Calculated properties

Q: What does r2SCAN meta-GGA give for Ca2ReOs3 (P63/mmc)?
A: The volume is 17.9 Å3/atom.